Simulation summary

Compound, System, Theory, Remark, Result
an antiparallel bilayer of GaSe in AbbA AccA stacking, "sites lettered from the bottom, anions in capitals", r²SCAN+rVV10, not checked against measurements, energy relative to AbbA BaaB stacking 66.46 meV per unit cell; vdW gap d_vdW (atomic plane to atomic plane) 3.958 Å
bilayer of GaSe-type In2SSe (Se-In-In-S from the bottom) on InSe midway between AbbA BaaB and AbbA CbbC stacking, "stacking notation starts at the bottom, capitals mark anions, common in-plane lattice imposed on the layers", rev-vdW-DF2, not checked against measurements; sensitive to the choice of valence shells, energy relative to AbbA BaaB stacking 15.11 meV per unit cell; vdW gap d_vdW (atomic plane to atomic plane) 3.165 Å
an antiparallel bilayer of InSe midway between AbbA BaaB and AbbA CbbC stacking, "sites lettered from the bottom, anions in capitals", LDA, not checked against measurements, energy relative to AbbA BaaB stacking 16.95 meV per unit cell; vdW gap d_vdW (atomic plane to atomic plane) 3.041 Å
antiparallel bilayer of GaS in AbbA CbbC stacking, "anion positions in capital letters, lowest atomic plane first", r²SCAN+rVV10, not checked against measurements, energy relative to AbbA BaaB stacking 3.39 meV per unit cell